Calculated properties

Compound	Space group	Theory	Field gradient Vzz (Zn) [×10²¹ V/m²]	Field gradient's asymmetry (Zn)	Quadrupole coupling size (Zn) [MHz]	Highest NQR line (Zn) [MHz]	Field gradient Vzz (In) [×10²¹ V/m²]	Field gradient's asymmetry (In)
monoclinic In2La8Zn	C2/m	DFT-r2SCAN	-0.96	0.62	2.85	0.802	-5.73	0.68